We ran r2SCAN on PdAg4 in C2/m, No. 12 and found that its ρ is 10.59 g/cc, its signed distance to the hull of all other phases (positive above) is 36 meV/atom, its cohesive energy per atom is 3.13 eV atom⁻¹ and its DOS at the Fermi level is 0.27 per eV per atom.
We ran r2SCAN+U on CsCuO in Cmcm, No. 63 and found that its ρ is 4.53 g/cc and its signed distance to the hull of all other phases (positive above) is -55 meV/atom.
When Ta4FeGa in P3m1, No. 156 is calculated with r2SCAN, the ρ is 14.39 g/cc, the signed distance to the hull of all other phases (positive above) is 150 meV/atom, the cohesive energy per atom is 6.59 eV atom⁻¹ and the DOS at the Fermi level is 0.67 per eV per atom.
When NaAc3Se4 in Cmmm, No. 65 is calculated with r2SCAN+rVV10, the ρ is 6.95 g/cc, the signed distance to the hull of all other phases (positive above) is 18 meV/atom, the cohesive energy per atom is 5.01 eV atom⁻¹ and the DOS at the Fermi level is 0.36 per eV per atom.
When AgBi4Te7 in P-3m1, No. 164 is calculated with HSE06+D3, the ρ is 8.36 g/cc and the signed distance to the hull of all other phases (positive above) is 34 meV/atom.
When ZnBe3Se4 in P-43m, No. 215 is calculated with r2SCAN, the ρ is 4.56 g/cc, the signed distance to the hull of all other phases (positive above) is 24 meV/atom and the cohesive energy per atom is 3.77 eV atom⁻¹.
We ran r2SCAN on HT-TiPtGe in Pnma, No. 62 and found that its ρ is 11.22 g/cc, its signed distance to the hull of all other phases (positive above) is 131 meV/atom, its cohesive energy per atom is 5.59 eV atom⁻¹ and its DOS at the Fermi level is 0.12 per eV per atom.
We ran r2SCAN on La2Al2Ge3 in R-3m and found that its ρ is 5.26 g/cc, its signed distance to the hull of all other phases (positive above) is 41 meV/atom, its cohesive energy per atom is 4.48 eV atom⁻¹ and its DOS at the Fermi level is 0.25 per eV per atom.
We ran r2SCAN on Cd2Si2As3P in C2 and found that its ρ is 4.80 g/cc, its signed distance to the hull of all other phases (positive above) is 3 meV/atom and its cohesive energy per atom is 3.16 eV atom⁻¹.
We ran r2SCAN on LaOsSi3 in I4mm and found that its ρ is 7.48 g/cc, its signed distance to the hull of all other phases (positive above) is 3 meV/atom, its cohesive energy per atom is 5.88 eV atom⁻¹ and its DOS at the Fermi level is 0.37 per eV per atom.
When BiPS4 in Ibca, No. 73 is calculated with r2SCAN+rVV10, the ρ is 4.27 g/cc, the signed distance to the hull of all other phases (positive above) is -29 meV/atom and the cohesive energy per atom is 3.45 eV atom⁻¹. Measurements on it find a density of 4.18 g/cm³ (single crystal, directly measured density).
We ran r2SCAN on Li3BiS3 in R-3, No. 148 and found that its ρ is 3.78 g/cc, its signed distance to the hull of all other phases (positive above) is 31 meV/atom and its cohesive energy per atom is 3.37 eV atom⁻¹.
When tetragonal Mo5Si3 is calculated with r2SCAN, the ρ is 8.23 g/cc, the signed distance to the hull of all other phases (positive above) is -28 meV/atom, the cohesive energy per atom is 5.67 eV atom⁻¹ and the DOS at the Fermi level is 0.50 per eV per atom. In the lab, it shows a density of 8.14 g/cm³ (X-ray).
We ran r2SCAN on LaNi3Si2 in Imma, No. 74 and found that its ρ is 7.02 g/cc, its signed distance to the hull of all other phases (positive above) is 76 meV/atom, its cohesive energy per atom is 5.18 eV atom⁻¹ and its DOS at the Fermi level is 0.56 per eV per atom.
We ran r2SCAN+U on ZnCoFe4O8 in F-43m, No. 216 and found that its ρ is 5.23 g/cc and its signed distance to the hull of all other phases (positive above) is 6 meV/atom.
We ran r2SCAN+U on Ag2CuFeO4 in P2/m, No. 10 and found that its ρ is 6.85 g/cc and its signed distance to the hull of all other phases (positive above) is 20 meV/atom.
When Y2Co2Zn in Immm, No. 71 is calculated with PBEsol, the ρ is 6.85 g/cc, the signed distance to the hull of all other phases (positive above) is -15 meV/atom and the DOS at the Fermi level is 0.61 per eV per atom.
When low-temperature Li3AsO4 is calculated with r2SCAN, the ρ is 3.20 g/cc, the signed distance to the hull of all other phases (positive above) is -146 meV/atom and the cohesive energy per atom is 4.46 eV atom⁻¹. Experimentally, it has a density of 3.07 g/cm³ (orthorhombic, 288 K).
When Ga2SnO4 in Ama2, No. 40 is calculated with r2SCAN, the ρ is 5.12 g/cc, the signed distance to the hull of all other phases (positive above) is 69 meV/atom and the cohesive energy per atom is 4.72 eV atom⁻¹.
We ran r2SCAN on NdRh3B2 in P6/mmm, No. 191 and found that its ρ is 9.78 g/cc, its signed distance to the hull of all other phases (positive above) is 13 meV/atom and its DOS at the Fermi level is 0.46 per eV per atom.
When ThAgSn2 in I4/mmm is calculated with r2SCAN+rVV10, the ρ is 9.56 g/cc, the signed distance to the hull of all other phases (positive above) is 2 meV/atom, the cohesive energy per atom is 4.58 eV atom⁻¹ and the DOS at the Fermi level is 0.48 per eV per atom.
When ordered Ta0.25Nb0.75C in Cmmm, No. 65 is calculated with r2SCAN, the ρ is 9.39 g/cc, the signed distance to the hull of all other phases (positive above) is 12 meV/atom, the cohesive energy per atom is 7.85 eV atom⁻¹ and the DOS at the Fermi level is 0.33 per eV per atom.
We ran r2SCAN on Mg2InPN4 in Pmn21, No. 31 and found that its ρ is 4.37 g/cc, its signed distance to the hull of all other phases (positive above) is 8 meV/atom and its cohesive energy per atom is 4.41 eV atom⁻¹.
We ran r2SCAN on TlTcO3 in Pm-3m, No. 221 and found that its ρ is 9.42 g/cc, its signed distance to the hull of all other phases (positive above) is 116 meV/atom, its cohesive energy per atom is 4.65 eV atom⁻¹ and its DOS at the Fermi level is 0.38 per eV per atom.